| Crystal | System | Method | Remark | Result |
|---|---|---|---|---|
| chlorine incorporated in place of oxygen in an amorphous In-Zn-O network (In-to-Zn ratio of 2 to 1) | at an O site originally bonded to Zn at 2.07 Å, Zn at 2.10 Å, In at 2.17 Å, In at 2.32 Å, Fermi level at the conduction band minimum, against ½Cl2 and ½O2 | HISS | a learned potential made the glass; not checked against measurements; one site in one model; includes a lasting rearrangement of the glass | energy of formation for charge state -1 3.28 eV |
| N on O's site in amorphous In-Ga oxide (In:Ga = 2:1) | at an O site originally bonded to In at 2.08 Å, In at 2.14 Å, In at 2.15 Å, In at 2.40 Å, Fermi level at the conduction band minimum, against ½N2 and ½O2 | DFT-HSE06 | a learned potential made the glass; not checked against measurements, and a related check on crystals missed; a single hole may be bound too weakly; one site in one model | energy of formation for charge state 0 4.77 eV |
| CH2CCH/Co(0001) | - | optB88-vdW//rev-vdW-DF2 | the same calculation in rev-vdW-DF2 missed its lab check | formation energy relative to CH4(g) and H2(g) 2.84 eV |
| Al(CH3)3Cl/Mo(321) | - | RPBE//rev-vdW-DF2 | the same calculation in rev-vdW-DF2 missed its lab check; some starts fell apart, so it may be short-lived | formation energy w.r.t. Al(s) + CH4(g) + HCl(g) + H2(g) 0.27 eV |